DFT results

According to r2SCAN on HSE06 geometries, O on N's site next to a vacancy of B in BN (F-43m) (charge 0, spin 1, about C3v symmetry, nucleus: B with 4 N at 1.56 Å, 2.89 Å from the atom with the most spin, mean of 3 alike) (remark: in a test radical the isotropic part was over 25% off the all-electron value) has an isotropic hyperfine parameter a for ¹¹B of -1.39 MHz and an A_dip(¹¹B) (A∥ = A_iso + 2A_dip) of 0.37 MHz.